Calculated properties

2×1-reconstructed clean Si(001), reaction SiH2Cl2(g) → SiHCl2* + H* (dissociative adsorption) at facing atoms of two dimer rows (bare Si and bare Si), 2.36 nm² supercell by RPBE//r2SCAN+rVV10 (remark: not checked against measurements) => E_ads of the unreacted molecule (negative = bound) 0.42 eV
α-cristobalite SiO2(101) surface with a single-silanol density of 4.9 nm⁻², reaction O-MoCl4* + iPrOH → O-MoCl3(OiPr)* + HCl (co-reactant's ligand exchange; following O-H* + MoCl5 → O-MoCl4* + HCl; the grafted Mo is bonded to one O of the surface), 1.63 nm² supercell by HSE06-D3(BJ)//r2SCAN+rVV10 with a ωB97M-V cluster correction (remark: not checked against measurements) => E_ads of the unreacted molecule (negative = bound) -1.15 eV, energy of reaction between isolated reactants and isolated products 0.03 eV, reaction energy from separated reactants to adsorbed products, before desorption -0.25 eV, E_des of the gaseous product 0.29 eV